DFT results

Compound; Symmetry; System; Method; Result
Mg3Cd2ZnTe6; P-4m2; -; HSE06; "lattice parameter a 4.550 Å; c lattice constant 19.36 Å; ρ 4.677 g cm⁻³; mean nearest-neighbour distance 2.774 Å; shortest Zn nearest-neighbour distance 2.703 Å; distance from Zn to its farthest first-shell neighbor 2.703 Å"
SnTe2; Pa-3; -1.5% biaxial strain in the (111) plane; r²SCAN; "lattice parameter a 7.587 Å; ρ 5.693 g cm⁻³; mean nearest-neighbour distance 2.912 Å; shortest Sn nearest-neighbour distance 3.174 Å; distance from Sn to its farthest first-shell neighbor 3.214 Å; lattice strain perpendicular to the (111) planes 2.378 %"